Calculated properties

## Ca2CuZn3 in R-3m
r2SCAN meta-GGA results
electrical resistivity at 300 K: 16.5 μΩ·cm

## hexagonal AuRh3 in P-6m2, with the lattice vectors of IrRh3
DFT (PBEsol) results
electrical resistivity at 300 K: 15.2 μΩ·cm

## orthorhombic NbW in Cmmm, under 10 GPa
r2SCAN meta-GGA results
electrical resistivity at 300 K: 4.3 μΩ·cm

## tetragonal LuTiSn in P4/nmm
r2SCAN meta-GGA results
electrical resistivity at 300 K: 45.9 μΩ·cm

## hexagonal HfPd2Mg in P63/mmc
DFT (PBEsol) results
electrical resistivity at 300 K: 19.6 μΩ·cm

## Au3Ag3Sn2 in P-6m2
DFT (PBEsol) results
electrical resistivity at 300 K: 16.9 μΩ·cm

## orthorhombic ScAu4In in Cmmm
DFT (PBEsol) results
electrical resistivity at 300 K: 14.3 μΩ·cm

## trigonal HfPd2P2 in P-3m1
DFT (PBEsol) results
electrical resistivity at 300 K: 21.5 μΩ·cm

## orthorhombic MgPd2Ga in Cmcm
r2SCAN meta-GGA results
electrical resistivity at 300 K: 11.7 μΩ·cm

## rhombohedral V2AuC in R-3m
DFT (PBEsol) results
electrical resistivity at 300 K: 14.0 μΩ·cm

## orthorhombic TaTiWSi6 in Fmm2
r2SCAN meta-GGA results
electrical resistivity at 300 K: 22.3 μΩ·cm

## orthorhombic Zr3TiN2 in Amm2
DFT (PBEsol) results
electrical resistivity at 300 K: 28.3 μΩ·cm